Calculated properties

* (100)-oriented o-YMnO3 surface, film thickness 5.6 Å: DFT (PBEsol) mean distance to the nearest neighbour 1.941 Å, distance between the film's outermost nuclei 4.494 Å, shortest distance between two atoms 1.836 Å
* (100)-oriented GeO2 surface (P43212), film thickness 5.0 Å: DFT (PBEsol) mean distance to the nearest neighbour 1.777 Å, distance between the film's outermost nuclei 2.264 Å, shortest distance between two atoms 1.765 Å
* (110)-oriented ZrPdSn surface (F-43m), film thickness 6.7 Å: DFT (PBEsol) mean distance to the nearest neighbour 2.684 Å, distance between the film's outermost nuclei 4.724 Å, shortest distance between two atoms 2.646 Å
* SnSSe (P3m1), sheet, 5 layers: PBE+D3(BJ) mean distance to the nearest neighbour 2.644 Å, height between the outermost atoms 26.77 Å, mean spacing of the layers 5.921 Å
* TiO2(B), (001) surface plane, film thickness 12.5 Å: DFT (PBEsol) mean distance to the nearest neighbour 1.855 Å, distance between the film's outermost nuclei 10.89 Å, shortest distance between two atoms 1.779 Å
* (11-20)-oriented ordered Mg0.5Cd0.5S surface (R3m), film thickness 4.1 Å: r2SCAN meta-GGA mean distance to the nearest neighbour 2.389 Å, distance between the film's outermost nuclei 2.472 Å, shortest distance between two atoms 2.360 Å
* (001)-oriented HfTa2Si6 surface (C222), film thickness 6.6 Å: DFT (PBEsol) mean distance to the nearest neighbour 2.582 Å, distance between the film's outermost nuclei 4.543 Å, shortest distance between two atoms 2.540 Å
* BaZrGe2 (Pmn21), (100) surface, 5.8 Å film: DFT-LDA mean distance to the nearest neighbour 2.751 Å, distance between the film's outermost nuclei 4.918 Å, shortest distance between two atoms 2.515 Å